Simulation summary

| Formula | Space group | Functional | Result | experiment |
|---|---|---|---|---|
| Au4ZrO4 | P21 | r2SCAN | mean atomic volume 14.6 Å3/atom | - |
| MgSn3As2Br2 | R3m | r²SCAN+rVV10 | calculated band gap 0.00 eV | - |
| Ba3GaTiN4 | P-1 | r2SCAN | enthalpy of formation -0.97 eV/atom | - |
| CaCuSnS2 | Pm | r2SCAN | calculated density 4.44 g/cc; energy above the lowest-energy combination of other phases 36 meV atom⁻¹; E_coh 4.17 eV/atom; total DOS at the Fermi energy 0.08 per eV per atom | - |
| PdSiS3 | C2/m | HSE06 | calculated E_g^dir 2.60 eV | - |
| Nb2O5 | C2221 | r²SCAN+rVV10 | calculated E_g^dir 2.65 eV | Nb2O5 (orthorhombic, Pbam): band gap 3.5 eV |
| Y2Cr3Sn5 | P4/mmm | r2SCAN | enthalpy of formation -0.09 eV/atom | - |
| KOsBeH7 | P21 | r2SCAN | calculated density 3.64 g/cc; energy above the lowest-energy combination of other phases -67 meV atom⁻¹; E_coh 3.16 eV/atom | - |